DFT results

Formula	Symmetry	System	Theory	Remark	net magnetization [Bohr magnetons per atom]	lab value
Heusler Co2MnGa	Fm-3m	-	WC	-	1.02	saturation moment per atom = 1.01 μB (L21, spontaneous magnetisation at 4.2 or 5 K)
CrAu2	P63/mmc	-	HSE06	not the ground state	1.51	-
LuTi2Mn3	P4/mmm	-	r²SCAN	doubtful	1.14	-
Ir2AsPO8	Imm2	-	PBEsol	-	0.06	-
ErFe2Si2	I4/mmm	-	PBEsol+SOC	-	0.65	-
Sr2RuTlO6	Fm-3m	-	HSE06	not the ground state	0.30	-
RbFeS2	C2/c	-	LDA	-	0.00	-
SrCoZn6	P4/mmm	-	PBEsol	-	0.09	-
GdIr2Ga2	I4/mmm	+1% axial strain in the [001] direction	PBEsol	-	1.42	-
NbCoGa2	P4/mmm	-1% axial strain in the [100] direction	r²SCAN	-	0.15	-
Mg5VO6	C2/m	-	vdW-DF2	-	0.25	-
CaMn2Bi2	P-3m1	-	WC	not the ground state	1.86	-
Zr2FeIn	P4/mmm	-	AM05	doubtful: it relaxed to a cell whose proportions differ from the given one's by over 8%	0.00	-
Ba2OsBiO6	R-3	1.5 GPa	mBEEF	not the ground state	0.30	-
MnGaSn	I4mm	+1.5% biaxial strain in the (001) plane, other dimensions held	LDA	-	0.00	-
CaRuO4	I41/a	-	AM05	-	0.00	-
Fe3PbSb2	P-6m2	-	PBEsol	-	1.08	-
1T-MnSe2	P-3m1	-	MS-PBEl	-	1.01	MnSe2 (P-3m1): saturation moment per atom = 1.3 μB (monolayer, film, approximate, MBE-grown on GaSe-seeded GaAs)
L12 Mn3Ge	Pm-3m	+2% biaxial strain in the (001) plane	HSEsol	-	3.18	unstrained Mn3Ge (D0_22, I4/mmm): saturation moment per atom = 0.23 μB (298 K, composition Mn3.4Ge)
L10 NiFe	-	+1.5% axial strain in the [100] direction	r²SCAN+SOC	-	1.78	unstrained Fe0.5Ni0.5 (alloy, Fm-3m): saturation moment per atom = 1.56 μB (single crystal, 300 K, disordered, volume magnetization)
CrFeF6	R-3	-	HSE06	not the ground state	1.00	-
VCr2S6	P-31m	-	rVV10	-	0.57	-
Fe2IrZn	P4/mmm	-	WC	-	1.47	-
MnRh2Ga	Fm-3m	-1.5% axial strain in the [001] direction	BEEF-vdW	-	1.05	-